r²SCAN+rVV10 predicts that ordered Sr₀.₅Ca₀.₅IBr (C2/m) has an electron mass (along b) of 0.43 m_e, an electron mass (at 13° from c) of 0.95 m_e and an electron mass (at 13° from the normal to the bc plane) of 2.1 m_e.
r²SCAN+U gives Ba₂TiTaO₆ (Immm) an electron mass (along a) of 0.44 m_e, an electron mass (along b) of 0.45 m_e and an electron mass (along c) of 20 m_e.
DFT (r2SCAN) predicts that Ag₃ClF₃ (P-1) has an electron mass (at 6° from [110]) of 1.7 m_e, an electron mass (at 17° from c) of 7.1 m_e and an electron mass (at 31° from the normal to the bc plane) of 15 m_e.
DFT (r2SCAN) gives NiGa2S4 (C2) an electron mass (at 4° from the normal to the ab plane) of 4.7 m_e, an electron mass (at 4° from a) of 7.3 m_e and an electron mass (along b) of 14 m_e.
r²SCAN+rVV10 predicts that C₃HF₆KO₄S₂ (C2/c) has an electron mass (at 12° from c) of 1.7 m_e, an electron mass (along b) of 2.2 m_e and an electron mass (at 12° from the normal to the bc plane) of 11 m_e.
DFT (r2SCAN) gives TiSn₂O₄ (P4₂/mbc) an electron mass (in the ab plane) of 3.6 m_e and an electron mass (along c) of 1.1 m_e.
r²SCAN+rVV10 gives RbGe₃As₃ (Pnma) an electron mass (along b) of 0.15 m_e, an electron mass (along a) of 1.1 m_e and an electron mass (along c) of 1.3 m_e.
r²SCAN+rVV10 gives C₁₂H₂₂BN (P2₁) an electron mass (at 3° from [101]) of 1.6 m_e, an electron mass (along b) of 2.6 m_e and an electron mass (at 8° from [10−1]) of 7.1 m_e.
DFT (r2SCAN) gives Rb2CuAuF8 (Immm) an electron mass (along b) of 1.6 m_e and an electron mass (along a) of 13 m_e.
r²SCAN+rVV10 gives AgAlCl₅ (C2/c) an electron mass (along c) of 0.84 m_e.
In experiments on Mg2Sn0.5Si0.5 (alloy, Fm-3m), the electron mass is 0.9 m_e (1.9e+20 carriers per cm³, density-of-states, from Sommerfeld coefficient, Sb-doped (y = 0.01), low-temperature heat capacity). DFT (r2SCAN) gives ordered Mg₂Sn₀.₅Si₀.₅ (R-3m) an electron mass (in the ab plane) of 0.21 m_e and an electron mass (along c) of 0.68 m_e.
r²SCAN+rVV10 predicts that hexahydroborite (Ca[B(OH)₄]₂·2H₂O) has an electron mass (at 18° from c) of 0.54 m_e, an electron mass (at 18° from the normal to the bc plane) of 0.55 m_e and an electron mass (along b) of 0.58 m_e.
DFT (r2SCAN) gives Ca₂TaWN₅ (Cmc2₁) an electron mass (along a) of 0.64 m_e, an electron mass (along b) of 2.4 m_e and an electron mass (along c) of 8.0 m_e.
DFT (r2SCAN) gives EuZnIO6 (P312) an electron mass (in the ab plane) of 8.8 m_e and an electron mass (along c) of 6.2 m_e.
DFT (r2SCAN) gives actinium oxyfluoride (R-3m) an electron mass (in the ab plane) of 0.38 m_e and an electron mass (along c) of 0.44 m_e.
r²SCAN+U predicts that MnO(SO4) (Pnma) has an electron mass (along b) of 0.56 m_e, an electron mass (along c) of 3.3 m_e and an electron mass (along a) of 8.2 m_e.
DFT (r2SCAN) predicts that Na₂MnS₃ (C2/m) has an electron mass (at 2° from [101]) of 1.7 m_e, an electron mass (along b) of 2.6 m_e and an electron mass (at 2° from [10−1]) of 6.3 m_e.
r²SCAN+rVV10 gives RbYBe₂Cl₈ (R-3) an electron mass (in the ab plane) of 2.5 m_e and an electron mass (along c) of 23 m_e.
r²SCAN+rVV10 predicts that C₅H₆N₂O₄ (P-1) has an electron mass (at 2° from a) of 1.3 m_e and an electron mass (at 13° from the normal to the ab plane) of 16 m_e.
r²SCAN+rVV10 gives C₁₄H₁₅NO (P-1) an electron mass (at 2° from a) of 1.9 m_e, an electron mass (at 10° from [011]) of 4.0 m_e and an electron mass (at 6° from [01−1]) of 37 m_e.
DFT (r2SCAN) gives Na₃Pa₂NbN₆ (C2/m) an electron mass (at 6° from the normal to the bc plane) of 0.74 m_e, an electron mass (along b) of 0.79 m_e and an electron mass (at 6° from c) of 7.0 m_e.
DFT (r2SCAN) predicts that CaLa₂SnO₆ (R-3) has an electron mass (in the ab plane) of 1.1 m_e and an electron mass (along c) of 0.67 m_e.
r²SCAN+rVV10 gives TlAgTe (Pnma) an electron mass (along a) of 0.20 m_e, an electron mass (along c) of 0.24 m_e and an electron mass (along b) of 0.26 m_e.
DFT (r2SCAN) gives YCuS₂ (P2₁2₁2₁) an electron mass (along a) of 0.40 m_e, an electron mass (along b) of 0.86 m_e and an electron mass (along c) of 0.90 m_e.
r²SCAN+rVV10 predicts that Rb₂PuI₆ (P-1) has an electron mass (at 2° from b) of 4.1 m_e and an electron mass (at 26° from [101]) of 30 m_e.
DFT (r2SCAN) gives NaBa₃NbO₆ (R-3c) an electron mass (in the ab plane) of 1.6 m_e and an electron mass (along c) of 0.74 m_e.
r²SCAN+rVV10 predicts that Cs₄Ru₂OCl₁₀ (Pbca) has an electron mass (along b) of 23 m_e and an electron mass (along a) of 28 m_e.
r²SCAN+rVV10 gives C₄H₄ILiO₅ (P2₁/c) an electron mass (at 12° from c) of 2.1 m_e, an electron mass (at 12° from the normal to the bc plane) of 4.9 m_e and an electron mass (along b) of 8.0 m_e.
DFT (r2SCAN) gives La2InN3 (C2/c) an electron mass (along b) of 0.78 m_e, an electron mass (at 26° from the normal to the bc plane) of 0.81 m_e and an electron mass (along [10−1]) of 1.2 m_e.
DFT (r2SCAN) gives Lu2(SO4)3 (R-3c) an electron mass (in the ab plane) of 0.58 m_e and an electron mass (along c) of 0.59 m_e.
r²SCAN+rVV10 predicts that PtC₁₀N₂H₁₀Cl₂ (P-1) has an electron mass (at 27° from the normal to the bc plane) of 0.78 m_e, an electron mass (at 5° from [01−1]) of 1.9 m_e and an electron mass (at 13° from [111]) of 2.5 m_e.
DFT (r2SCAN) predicts that KCdBO₃ (P6₃/mmc) has an electron mass (in the ab plane) of 0.50 m_e and an electron mass (along c) of 0.44 m_e.